Calculations on interstitial Mo in monoclinic HfO2 [P21/c] (charge +2, spin 1, about Ci symmetry, nucleus: Hf with 7 O at 2.05 to 2.30 Å and 1 Mo at 2.56 Å, 2.56 Å from the atom with the most spin, mean of 2 alike) with hybrid DFT (HSE06) (remark: the ground state is unsure) yield a site spin magnetisation (Voronoi-cell integration) of -0.014 electrons and a d-orbital spin population in the atom's PAW sphere of -0.017 electrons.
With hybrid DFT (HSE06), we obtain for a nearest-neighbor Nᵢ–Nᵢ pair in 4H-SiC (4H polytype, charge +1, spin 1/2, about C1 symmetry, nucleus: Si with 2 N at 1.67 to 1.73 Å and 3 C at 1.79 to 2.24 Å, 1.67 Å from the atom with the most spin) (remark: this charge is never the stable one) a site spin magnetisation (Voronoi-cell integration) of 0.007 electrons, a s contribution to the site's PAW-sphere spin magnetisation of -0.002 electrons, a p-projected spin magnetization within the atom's PAW sphere of -0.006 electrons and a d-orbital spin population in the atom's PAW sphere of 0.014 electrons.
With r2SCAN on HSE06 geometries, we obtain for a nearest-neighbor B_Si–Mg_Si pair in alpha-quartz SiO₂ (charge 0, spin 1/2, about C1 symmetry, nucleus: Si with 4 O at 1.60 to 1.61 Å, 3.59 Å from the atom with the most spin) a site spin magnetisation (Voronoi-cell integration) of 0.000 electrons.
Calculations on a nearest-neighbor Au_Si–B_Si pair in Si (charge +1, spin 1/2, about C3v symmetry, nucleus: Si with 4 Si at 2.35 to 2.36 Å, 5.74 Å from the atom with the most spin, mean of 3 alike) with r2SCAN on HSE06 geometries (remark: sensitive to the k-mesh) yield a site spin magnetisation (Voronoi-cell integration) of 0.012 electrons.
Calculations on B on Si's site in beta-Si3N4 [P63/m] (charge 0, spin 1/2, about Cs symmetry, nucleus: Si with 4 N at 1.73 to 1.75 Å, 4.13 Å from the atom with the most spin, mean of 2 alike) with hybrid DFT (HSE06) yield a site spin magnetisation (Voronoi-cell integration) of 0.000 electrons.
With DD-PBE0 on HSE06 geometries, we obtain for the V_Ge defect in zinc-blende Si₀.₅Ge₀.₅ (an ordered alloy, charge -3, spin 1/2, about C2v symmetry, nucleus: Si with 3 Ge at 2.47 to 2.56 Å and 1 Si at 2.73 Å, with the most spin, mean of 2 alike) (remark: a lower, rearranged state exists; the state is in doubt) a site spin magnetisation (Voronoi-cell integration) of 0.163 electrons.